[LDA (VWN)] RbLa2TlSe4 (rubidium lanthanum thallium selenide) (#187): calculated smallest direct gap = 2.388 eV
[optB86b-vdW] W2MoC3 (tungsten molybdenum carbide) (#8): density of states within about 0.2 eV of the Fermi level = 0.176 states/eV per atom
[SevenNet-l3i5 (machine-learned potential)] KRbO (potassium rubidium oxide) (#129): formation energy = -0.90 eV/atom
[TASK] Ga2SSe2 (#44): calculated band gap = 2.64 eV
[r²SCAN+D3(BJ)] Mo2SSe2Te (#6), (001) plane strained biaxially by +2%, remaining dimensions unchanged: lowest optical phonon at the zone centre (negative if imaginary) = 101.9 cm⁻¹
[GGA-PBEsol] AlGeO3 (#162): volume = 11.7 Å³/atom
[HSE] InGa3As3P (Pm): calculated band gap = 1.25 eV
[vdW-DF2] VPdAl2 (P4/mmm) (remark: without LO-TO splitting): highest zone-center phonon = 323 cm-1
[GGA-PBEsol] BaAgO2 (barium silver oxide) (#123): volume = 16.3 Å³/atom
[HSE] Na4H2O2BrCl (Pm), -3% uniaxial strain along [010]: lowest optical phonon at the zone centre (negative if imaginary) = 67.18 cm⁻¹
[PBEsol+SOC] ZrTaCoSi2 (zirconium tantalum cobalt silicide) (#22): magnetic moment = 0.31 μB/atom
[GGA-PBEsol] TiPtSi (titanium platinum silicide) (#216), at 12 GPa: volume = 15.6 Å³/atom